Compound & Case & Method & Zero-point energy [eV] & Lowest harmonic wavenumber [cm-1] & Highest harmonic wavenumber [cm-1] \\
\hline
gaseous GeH2F2⁻ & doublet, anion of: difluorogermane & ωB97X-D3(BJ) & 0.481 & 169 & 2018 \\